Crystal  System  Method  Remark  Result
three-step RhCp(CO)2/NH₃/H₂ thermal ALD process for Rh on Rh(111)  doses: 10 Pa for 2 s then 100 Pa for 10 s then 100 Pa for 10 s, with 5 s purges  a mean-field microkinetic model on r²SCAN+rVV10//rev-vdW-DF2 (worse than guessing on published processes)  this model missed its lab check; the model has no sink for the precursor's carbon, so any that stays limits growth; the slab's lower magnetic state isn't used; no growth of Rh; that may be false, as this functional puts deposition too far uphill  net Rh growth per cycle (100 °C) 0.021 atoms/nm²; net Rh growth per cycle (200 °C) 0.11 atoms/nm²
thermal ALD of RhSi on Si-terminated MnP-type RhSi(011) (axes b < a < c) from Rh(acac)(CO)2, then SiH3CH3  doses: 10 Pa for 2 s then 100 Pa for 10 s, with 5 s purges, acac: acetylacetonate  a mean-field microkinetic model on RPBE//rev-vdW-DF2 (worse than guessing on published processes)  this model missed its lab check; growth from the precursor alone may be false; the precursor already loosens a ligand as it lands; the model has no sink for the precursor's carbon, so any that stays limits growth; no growth of RhSi, with solid C favoured; that may be false, as this functional puts deposition too far uphill; not yet steady  net Rh growth per cycle (100 °C) 0.011 atoms/nm²; net Si growth per cycle (100 °C) 0.00 atoms/nm²; net Rh growth per cycle (200 °C) 0.00 atoms/nm²; net Si growth per cycle (200 °C) 0.015 atoms/nm²